hydroxylated α-Al2O3(0001) slab carrying 15.3 bridging OH groups per square nanometer of surface, Cl atom (in AlCl; bonded to Al) of the adsorbed product of the step O-H* + O-AlMeCl* → (O)2AlCl* + CH4 (earlier: AlMe2Cl monomer binds at O-H and loses Me as CH4), surface concentration Γ = 0.73 nm⁻² | r2SCAN+rVV10 (remark: the product may have lower forms) | bond length Cl-Al: 2.15 Å | height above the adsorbate-free surface's top heavy atom: 2.7 Å
NiAl(110) (clean surface), Cl atom (bonded to Al and Ni of the surface) of reacted PCl3 (split into P (on Al and Ni) and 3 × Cl (on Al and Ni)), surface concentration Γ = 1.08 nm⁻² | r2SCAN+rVV10 (remark: other products may be lower) | bond length Cl-Al (to the surface): 2.28 Å | bond length Cl-Ni (to the surface): 2.42 Å | height above the adsorbate-free surface's top heavy atom: 1.9 Å